DFT results

* Zr-Ta-W compound ZrTaW14 (Cmmm, No. 65), V_W^{0} (site 3 of 6), 32 atoms per supercell: BEEF-vdW DOS within ~0.4 eV of EF 0.529 states/eV per atom
* C11b Cr2Al (I4/mmm, No. 139), Be_Al, 1 of 9 replaced: DFT (PBEsol) DOS within ~0.4 eV of EF 0.778 states/eV per atom
* rock-salt CdSe, Hf_Cd, with 6.25% hafnium: DFT (PBEsol) DOS within ~0.4 eV of EF 0.141 states/eV per atom
* sodium calcium tantalum nitride NaCaTa2N4 (P2/m, No. 10): BEEF-vdW DOS within ~0.4 eV of EF 0.258 states/eV per atom
* Pd-Cu-In compound Pd4CuIn3 (P4/mmm, No. 123): DFT (PBEsol) DOS within ~0.4 eV of EF 0.333 states/eV per atom
* niobium tungsten sulfide NbW4S10 (Cm, No. 8): r²SCAN+D3(BJ)+SOC DOS within ~0.4 eV of EF 0.213 states/eV per atom
* yttrium titanium oxide YTiO3 (R3c, No. 161): DFT-LDA DOS within ~0.4 eV of EF 0.493 states/eV per atom, spin polarisation of the electronic states near the Fermi level 36.69 %, largest local magnetic moment (spin contribution) 0.653 μB [measured: YTiO3 (Pnma): ordered moment 0.77 μB (powder, for Ti, low temperature, neutron diffraction)]
* Y6Si2SbTe3 (P-1, No. 2), Sb_Si^{0}, 36 atoms per supercell: HSE06 hybrid DFT DOS within ~0.4 eV of EF 0.235 states/eV per atom
* Ba2Pd6GeAs (R-3m, No. 166), As_Pd^{0}, 30 atoms per supercell: r2SCAN meta-GGA DOS within ~0.4 eV of EF 0.349 states/eV per atom
* La2InGe2 (P4/mbm): DFT-LDA DOS within ~0.4 eV of EF 0.489 states/eV per atom
* rhodium nickel selenide RhNi3Se8 (P-3m1, No. 164), V_Se^{0} (next to 2 Ni and 1 Rh), 36 atoms per supercell: r²SCAN+D3(BJ) DOS within ~0.4 eV of EF 0.375 states/eV per atom
* scandium niobium boride ScNb2B6 (P-31m, No. 162), V_B^{0}, 54 atoms per supercell: r²SCAN+SOC DOS within ~0.4 eV of EF 0.185 states/eV per atom